Calculated properties

Crystal & Method & Ideal work of separation [J m⁻²] & Minimum atom–atom distance between film and substrate [Å] & Interfacial contact potential [eV] \\
\hline
Pbcn FeAl3Si2(001) on Pm-3m TbMg(100) & r²SCAN+rVV10 & 3.14 & 2.69 & 1.79 \\